First-principles data

We ran PBEsol on HSE06 geometries on an O vacancy (charge 0; 1.9 Å into the amorphous Al2O3 from the interface; nearest its centre are Al at 1.5 Å, Al at 1.8 Å and O at 2.2 Å) in a stack of amorphous Al2O3 film on bixbyite-phase In2O3(001) (remark: atoms' shifts narrowly missed their lab check; one small model of the interface) and found that its initial-state Al 2p binding-energy shift caused by the defect (one atom 1.5 Å from the defect's centre) is 0.00 eV, its initial-state Al 2p binding-energy shift caused by the defect (one atom 1.8 Å from the defect's centre) is -0.04 eV, its initial-state O 1s binding-energy shift caused by the defect (one atom 2.2 Å from the defect's centre) is 0.24 eV, its initial-state O 1s binding-energy shift caused by the defect (mean over 2 atoms 2.7 Å from the defect's centre) is 0.07 eV, its initial-state Al 2p binding-energy shift caused by the defect (one atom 2.8 Å from the defect's centre) is 0.26 eV and its initial-state O 1s binding-energy shift caused by the defect (mean over 2 atoms 2.8 Å from the defect's centre, the lower in value of 2 sorts there) is 0.04 eV.
When La on Ti's site (0.5 Å outside the electrode's outer plane; nearest its centre are La at 0.0 Å, O at 2.4 Å and C at 2.6 Å) in a stack of Ti3AlC–monoclinic HfO2–Ti3AlC junction with all three layers (001)-oriented is calculated with PBEsol on r²SCAN geometries (remark: atoms' shifts narrowly missed their lab check; one small model of the interface; atoms move off their sites; the stack's own moments are left out), the initial-state Al 2p binding-energy shift caused by the defect (one atom 3.2 Å from the defect's centre) is -0.20 eV, the initial-state Ti 2p binding-energy shift caused by the defect (one atom 3.2 Å from the defect's centre) is -0.01 eV, the initial-state Ti 2p binding-energy shift caused by the defect (mean over 2 atoms 3.3 Å from the defect's centre) is -0.01 eV, the initial-state Hf 4f binding-energy shift caused by the defect (one atom 3.3 Å from the defect's centre, the lower in value of 2 sorts there) is -0.50 eV, the initial-state Hf 4f binding-energy shift caused by the defect (one atom 3.3 Å from the defect's centre, the higher in value of 2 sorts there) is -0.06 eV and the initial-state Ti 2p binding-energy shift caused by the defect (one atom 3.4 Å from the defect's centre) is 0.02 eV.
We ran PBEsol on HSE06 geometries on an O vacancy with added 2 H (charge +4; 0.4 Å into the amorphous Al2O3 from the interface; nearest its centre are H at 2.1 Å, Ga at 2.3 Å and O at 2.4 Å) in a stack of Al2O3 on InGa3Zn2O8 (both amorphous) (remark: atoms' shifts narrowly missed their lab check; one small model of the interface; includes a wider rearrangement of the stack; an unsure alignment; the passivant doesn't stay bonded at the defect) and found that its initial-state Al 2p binding-energy shift caused by the defect (one atom 2.7 Å from the defect's centre) is 1.48 eV, its initial-state In 3d binding-energy shift caused by the defect (one atom 2.8 Å from the defect's centre) is 1.21 eV, its initial-state O 1s binding-energy shift caused by the defect (one atom 2.9 Å from the defect's centre) is 1.11 eV, its initial-state Al 2p binding-energy shift caused by the defect (one atom 2.9 Å from the defect's centre) is 0.47 eV, its initial-state O 1s binding-energy shift caused by the defect (one atom 3.2 Å from the defect's centre) is 1.96 eV and its initial-state Al 2p binding-energy shift caused by the defect (one atom 3.4 Å from the defect's centre) is 1.04 eV.
We ran PBEsol on r²SCAN geometries on Si on Al's site (3.1 Å into the amorphous Al2O3 from the electrode's outer plane; nearest its centre are Si at 0.0 Å, O at 1.6 Å and O at 1.6 Å) in a stack of W(110)–amorphous Al2O3–W(110) junction with O added at an areal density of 6.2 nm⁻² (remark: atoms' shifts narrowly missed their lab check; one small model of the interface; the stack has a lower, rebuilt form; includes a wider rearrangement of the stack) and found that its initial-state Al 2p binding-energy shift caused by the defect (one atom 3.1 Å from the defect's centre) is 0.14 eV, its initial-state O 1s binding-energy shift caused by the defect (one atom 3.1 Å from the defect's centre, the lower in value of 2 sorts there) is 0.22 eV, its initial-state O 1s binding-energy shift caused by the defect (one atom 3.1 Å from the defect's centre, the higher in value of 2 sorts there) is 0.32 eV, its initial-state O 1s binding-energy shift caused by the defect (one atom 3.2 Å from the defect's centre) is -0.58 eV, its initial-state Al 2p binding-energy shift caused by the defect (one atom 3.2 Å from the defect's centre) is 0.11 eV and its initial-state Al 2p binding-energy shift caused by the defect (one atom 3.3 Å from the defect's centre) is 0.31 eV.